Simulation summary

When Ge₂In₂S₇ (Fd3̄m) (P = 4 GPa) is calculated with DFT-r2SCAN, the cell parameter a is 12.00 Å, the ρ is 4.609 g/cm³, the average distance from each atom to its closest neighbor is 2.419 Å, the distance from indium to the closest atom in its first coordination shell is 2.598 Å, the longest center-to-vertex distance in the In coordination polyhedron is 2.904 Å and the volumetric change is -4.190 %.